[ωB97M-V//ωB97X-D3(BJ)] Cl⁻ + MoCl4(NiPr2)⁺ ion-pair channel of gas-phase MoCl5(NiPr2) under electron impact (remark: not checked against measurements; spin-contaminated): E_th (thermochemical, 0 K) = 5.63 eV
[PBE0-D3(BJ)//ωB97X-D3(BJ)] prereaction complex for gas-phase formation of In(OH)2F and HF from In(OH)F2 and H2O by protonolysis, singlet (remark: not checked against measurements): relative enthalpy at 298 K (vs. separated reactants) = -83.5 kJ mol⁻¹
[PBEsol on HSE06 geometries] monoclinic ZrO2 [P21/c], Cl on O's site next to La on Zr's site, charge -1, spin 1/2, on the O site with 3 Zr at a mean 2.09 Å, about C1 symmetry, nucleus: La with 6 O at 2.24 to 2.47 Å and 1 Cl at 2.78 Å, part of the defect, 3.66 Å from the atom with the most spin (remark: hardly checked against measurements for such a metal; the isotropic part lacks core polarization): isotropic hyperfine constant a_iso of ¹³⁹La = -2.44 MHz, b(¹³⁹La) (A∥ = a_iso + 2b) = 0.96 MHz
[DFT (PBEsol)] α-cristobalite SiO2(101) with 4.9 single silanols per nm², band of the bend of OH bonded to Hf and Si (the lower in wavenumber of 2 such; one mode per cell) at the reacting site before the step Hf-O-H* + TiCl4 → Hf-O-TiCl3* + HCl (earlier: HfCl4 binds at O-H and loses Cl as HCl, then H2O replaces the grafted group's Cl with OH, releasing HCl (three times)), 1.6 nm² cell (remark: not checked against measurements; less sure, as it couples to atoms that were held; rough, from few k-points): I_IR per cell (in-plane, x + y) = 150 km/mol